| Formula | Symmetry | Theory | V/N [Å³ per atom] |
|---|---|---|---|
| RhTh2B10 | Pbam, no. 55 | r2SCAN | 10.6 |
| FeVZr | Amm2, no. 38 | r2SCAN | 15.8 |
| RhRuMnHf | F-43m, no. 216 | r2SCAN | 15.5 |
| Zn9Cu2Sr3 | Immm, no. 71 | r2SCAN | 20.1 |